Simulation summary

formula	case	functional	remark	net charge on Si from ground-state IAO population analysis [e]
SiO2 on Si(001)	Si atom (bonded to 1 O at 1.67 Å and 3 Si at 2.36 to 2.57 Å; 1.4 Å from the defect's centre; 0.6 Å into the Si from the interface) at an O vacancy (charge 0; 0.5 Å into the amorphous SiO2 from the interface) in a stack	HSE06	one small model of the interface	0.50